Calculated properties

compound & space group & system & method & result \\
\hline
AsSe4Te & C2/m & (201) facet, outermost layer a half-occupied layer of Se, subsurface As and, on the other side, outermost layer a half-occupied layer of Se, subsurface Se and Te & r²SCAN+rVV10 & mean surface energy 0.27 J/m²; mean tensile surface stress averaged over directions -1.2 N/m \\
ScZn2 & P63/mmc & (10-11) facet, outermost layer Sc, subsurface 2 Zn and, on the other side, outermost layer ScZn, subsurface Zn & r2SCAN & mean surface energy 1.50 J/m²; mean tensile surface stress averaged over directions 1.1 N/m \\
FeNi2O4 & Fd-3m & (111) facet, outermost layer Ni, subsurface Fe and, on the other side, outermost layer Fe, subsurface 3 O & r2SCAN & mean surface energy 1.84 J/m²; mean tensile surface stress averaged over directions -0.7 N/m \\
high-temperature trivanadium pentoxide & C2/c & (10-1) facet, outermost layer O, subsurface V and, on the other side, outermost layer O, subsurface O and V & r2SCAN & mean surface energy 1.28 J/m²; mean tensile surface stress averaged over directions -0.6 N/m \\
CuAl2-type NiZr2 & - & (110) facet, outermost layer Zr, subsurface 2 Ni and, on the other side, outermost layer 2 Zr, subsurface Zr & r2SCAN & mean surface energy 2.01 J/m²; mean tensile surface stress averaged over directions 1.2 N/m \\
Fe2Mg3O7 & Cmc21 & (100) facet, outermost layer MgO, subsurface O and, on the other side, outermost layer O, subsurface Fe, O and Mg & r²SCAN+U & mean surface energy 1.16 J/m²; empty surface states below conduction bottom 0.36 eV; mean tensile surface stress averaged over directions 0.7 N/m \\
GaSnSr & P63/mmc & (0001) facet, outermost layer Sn, subsurface Ga and, on the other side, outermost layer Sr, subsurface Sn & r2SCAN & mean surface energy 0.95 J/m²; mean tensile surface stress averaged over directions 0.8 N/m \\
SrPt5 & P6/mmm & (10-11) surface, ending in half a plane of Pt over Pt and Pt and, on the other side, ending in half a plane of Pt over SrPt2 & r2SCAN & mean surface energy 1.75 J/m²; mean tensile surface stress averaged over directions 1.7 N/m \\